Computed values

Compound & Symmetry & Case & Theory & ΔE relative to the R3m ordered structure (20% unlike pairs) [meV per atom] \\
\hline
rhombohedral YSc$_{2}$Al$_{2}$N$_{5}$ & No. 160 & R3m order with 30% unlike pairs & PET-OMAD-S (machine-learned potential) & -4.094 \\